Calculated properties

potassium silver manganese chloride KAgMnCl6 (P312) / LDA (remark: doubtful: it includes the strain energy of another functional's geometry) / E_form -1.1 eV per atom
HgZnSeTe (Pmn21) / r²SCAN / longest Hg bond length in the first coordination shell 2.811 Å